Crystal; Space group; Case; Method; Heat of formation [eV/atom]
Sc₄Zr₄Pt₇Cu; P4/mmm; NSP calculation; r²SCAN; -1.1